Computed values

Crystal & Symmetry & Theory & Computed energy gap [eV] & lab value \\
\hline
aluminum nitride (AlN) & P$\bar{6}$m2 & HSE06@PBE & 2.98 & AlN (phase not stated): band gap = 6.2 eV (298 K, second group's measurement, ±0.1 eV, optical absorption) \\